Simulation summary

ordered Si0.5Ge0.125Sn0.375 [Cm, No. 8], -2% uniaxial strain along [100] by DFT-PBEsol → density of states within about 0.2 eV of the Fermi energy 0.044 states/eV per atom, ΔE vs. the undeformed cell 3.479 meV atom⁻¹, σ (uniaxial, tension positive) -2.136 GPa
L10 GaTi, -1.2% uniaxial strain along [001] by DFT-PBEsol → density of states within about 0.2 eV of the Fermi energy 0.708 states/eV per atom, average band velocity magnitude at EF 4.236 10⁵ m/s, ΔE vs. the undeformed cell 1.060 meV atom⁻¹, σ (uniaxial, tension positive) -1.596 GPa
Li3In [Fm-3m], +1.5% uniaxial strain along [110] by DFT-PBE → density of states within about 0.2 eV of the Fermi energy 0.403 states/eV per atom, average band velocity magnitude at EF 8.432 10⁵ m/s, ΔE vs. the undeformed cell 0.360 meV atom⁻¹, σ (uniaxial, tension positive) 0.557 GPa
VWO4 [Cmmm, No. 65] by DFT-PBE → density of states within about 0.2 eV of the Fermi energy 0.443 states/eV per atom, spin polarization around the Fermi energy 58.92 %, largest on-site spin moment 1.676 μB